Compound	System	Method	Remark	Thermochemical threshold energy at 0 K [eV]
the gas-phase dissociative ionization e⁻ + InF3(NCMe) → InF3⁺ + MeCN + 2 e⁻	NCMe: acetonitrile	r²SCAN-D4//ωB97X-D3(BJ)	not checked against measurements	13.70
gas-phase dissociative ionization e⁻ + iPr → CH3CH⁺ (rearranged) + CH3 + 2 e⁻	parent molecule: isopropyl radical	ωB97M-V//ωB97X-D3(BJ)	not checked against measurements	11.41
reaction SiO(OH)(g) + e⁻ → SiO⁻(g) + OH(g)	-	r²SCAN-D4//ωB97X-D3(BJ)	not checked against measurements	2.55
gas-phase dissociative ionization e⁻ + MoMeF3 → MoF3⁺ + CH3 + 2 e⁻	-	r²SCAN-D4//ωB97X-D3(BJ)	not checked against measurements	11.58
gas-phase dissociative ionization e⁻ + AlBr3(PMe3) → AlBr3⁺ + PMe3 + 2 e⁻	-	ωB97M-V//ωB97X-D3(BJ)	not checked against measurements	12.00
gas-phase dissociative ionization e⁻ + GeF4(py) → GeF3(py)⁺ + F + 2 e⁻	py: pyridine	PBE0-D3(BJ)//ωB97X-D3(BJ)	not checked against measurements	11.28
Br⁺ fragment ion production via e⁻ + CHFBr → CHF + Br⁺ + 2e⁻ in the gas phase	-	r²SCAN-D4//ωB97X-D3(BJ)	not checked against measurements	14.92
the gas-phase dissociative ionization e⁻ + SiH2(NHtBu)2 → SiH(NHtBu)2 + H⁺ + 2 e⁻	-	B2GP-PLYP-D3(BJ)//ωB97X-D3(BJ)	not checked against measurements	17.46